{"compound": "cubic Rh7Mg4P6", "space_group": "Im-3m", "method": "r²SCAN", "wavelength (dip in reflectance) [nm]": 490, "reflectance (dip in reflectance) [%]": 46}
{"compound": "Sr6Au5Sn", "space_group": "Immm", "method": "r²SCAN", "width of hyperbolic range [eV]": 0.00, "mean interband ε2 from 800 to 2500 nm": 30}
{"compound": "tetragonal GaSrLi", "space_group": "I4/mmm", "method": "r²SCAN", "permittivity at 633 nm (ε1)": -4.4, "permittivity at 633 nm (ε2)": 18}
{"compound": "Ta3Mo3B4", "space_group": "Amm2", "method": "r²SCAN", "resistivity times mean free path along worst axis [×10⁻¹⁶ Ω m²]": 15.8}
{"compound": "orthorhombic Sc4C2Sb", "space_group": "Cmcm", "method": "r²SCAN", "bulk modulus [GPa]": 111}
{"compound": "triclinic C26H18Br2Cl2CuN4O6S2", "space_group": "P-1", "method": "r²SCAN+rVV10 shifted to the HSE06 gap", "onset of direct absorption at 1 per μm [eV]": 3.22, "calculated onset above band gap [eV]": 0.30, "onset of direct absorption at 10 per μm [eV]": 3.74, "direct absorption at 589 nm [per μm]": 0.00, "efficiency of an ideal solar cell 0.5 μm thick by direct absorption [%]": 2.0}
{"compound": "hexagonal Li3P", "space_group": "P63/mmc", "method": "r²SCAN", "hole mass (in the ab plane) [m_e]": 0.83, "hole mass (along c) [m_e]": 2.4}
{"compound": "rhombohedral Fe8Zr3Y", "space_group": "R3m", "method": "r²SCAN", "resistivity times mean free path along worst axis [×10⁻¹⁶ Ω m²]": 18.3, "spin polarisation of current [%]": 15}